At the DFT (r2SCAN) level, Zr4CoPd4Pb4 [P-42m] (remark: the magnetic order is undecided) shows a net spin moment of 0.1 Bohr magnetons per atom.

According to DFT (r2SCAN), InTi<sub>3</sub>N<sub>3</sub> [P6<sub>3</sub>/mmc, #194] (remark: the magnetic order is undecided) has a largest atomic magnetic moment of 0.20 μB, a saturation magnetisation μ_0M_s of 0.00 T, an absolute value of the spin polarization at E<sub>F</sub> of 0.00 % and a lowest energy among non-FM spin configurations, referenced to FM of -1 meV per magnetic atom.